r2SCAN+rVV10 gives Rb3DyBi2S6 (C2/m) (remark: 4f levels left out) a theoretical band gap of 2.41 eV. r2SCAN predicts that MoNb5Sn2 (P-4m2, No. 115) has a theoretical band gap of 0.00 eV. HSE06 predicts that N6Ta5 (P6_3/mcm, No. 193) has a theoretical band gap of 0.00 eV. HSE06 predicts that AcNp3O12Rb4 (Im-3m, No. 229) has a theoretical band gap of 2.92 eV.